First-principles data

* AlTiBr$_5$Cl (P1, no. 1): r²SCAN (remark: doubtful: the cells may differ in a second way, such as a distortion that only some of them made, so their differences needn't come from the stated change) ΔH$_{mix}$ relative to TiAlBr$_6$ (R-3) and TiAlCl$_6$ (R-3) -10.29 meV per atom